Calculated properties

## TaWSe4 in Pmma, no. 51, 2D sheet, 2 layers thick
HSE06 results
computed Eg: 0.00 eV

## Ta3Nb3W2C4 in P3m1, no. 156, neutral C vacancy defect (next to 6 Ta), 48-site supercell, all Δμ = 0 relative to the elemental phases
BEEF-vdW results
remark: doubtful: it includes the strain energy of another functional's geometry
E_f: 2.86 eV

## Ru2Rh2NiAl5 in P4mm
PBEsol results
compression modulus: 206 GPa

## ordered Ta0.5Nb0.5W3(0 1 0) surface in Imm2, no. 44, t_film = 11.2 Å
HSE12s results
work function Φ: 4.84 eV